Computed values

Sn2In2Sr (I4/mmm) / r2SCAN meta-GGA / worst-axis ρ0λ: 69.0 ×10⁻¹⁶ Ω m²
GaPd4Mg5 (P4/mmm) / r2SCAN meta-GGA / worst-axis ρ0λ: 15.3 ×10⁻¹⁶ Ω m²
Bi2Pd7SrP2 (C2/m) / r2SCAN meta-GGA / worst-axis ρ0λ: 34.6 ×10⁻¹⁶ Ω m²
AlAu4Ag2Sr2 (I4/mmm) / r2SCAN meta-GGA / worst-axis ρ0λ: 15.7 ×10⁻¹⁶ Ω m²
discandium carbide (Cmcm) / r2SCAN meta-GGA / worst-axis ρ0λ: 62.4 ×10⁻¹⁶ Ω m² / current spin polarization: -19 %
Pd2SrBa4 (Ima2) / r2SCAN meta-GGA / worst-axis ρ0λ: 129 ×10⁻¹⁶ Ω m²
Pd8Mn2Sc (C2/m) / r2SCAN meta-GGA / worst-axis ρ0λ: 28.4 ×10⁻¹⁶ Ω m²
Hf3MnAl3Ge2 (P-62m) / r2SCAN meta-GGA / worst-axis ρ0λ: 32.1 ×10⁻¹⁶ Ω m²